Simulation summary

formula; system; functional; remark; isotropic hyperfine interaction with the oxygen-17 nucleus [MHz]; anisotropic ¹⁷O hyperfine coupling constant b (A∥ = a + 2b) [MHz]; ¹⁷O CQ [MHz]; N↑ − N↓ in the atom's Voronoi cell [electrons]
monoclinic hafnium dioxide; Ta–C complex (TaHf–CO), charge 0, spin 1/2, on the O site with 4 Hf at a mean 2.20 Å, about C1 symmetry, nucleus: O with 3 Hf at 2.04 to 2.15 Å, 2.9 Å from the atom with the most spin; PBEsol on HSE06 geometries; this charge is never the stable one; -6.77; -4.58; -0.55; 0.032